Computed values

HfO2 (Pca21), C on O's site next to Sr on Hf's site, charge -1, at a 3-fold site of O, C1 symmetry
functional: PBEsol at r2SCAN's lattice
length of the defect's C-O bond: 1.452 Å

hydroxylated α-Al$_2$O$_3$(0001) surface with 15.3 bridging OH groups per nm², C atom (in C3NiO3; bonded to O and Ni; one of 3 alike) of the adsorbed product of the step Ni(CO)4 → Ni(CO)3* + CO, coverage 0.73 per nm²
functional: r2SCAN+rVV10
remark: the product may have lower forms
C-O bond distance: 1.15 Å
C-Ni bond distance: 1.78 Å
Δz above the uppermost heavy atom of the adsorbate-free surface: 2.6 Å